Q: What does SevenNet-0 (machine-learned potential) give for Ge₂NiZr (space group No. 31)?
A: The volume per atom is 16.6 Å3/atom.

Q: What does EAM (force field) give for AuCuAl4 (space group Cmme)?
A: The volume per atom is 17.3 Å3/atom.